CsBiF₄ (P4/mmm, tetragonal) | DFT-PBEsol | compression modulus: 59 GPa
Zn₂ZrTiN₄ (P2/m, monoclinic) | DFT-PBEsol (remark: doubtful) | direction-averaged optical dielectric constant: 12.05 | directionally averaged long-wavelength refractive index: 3.471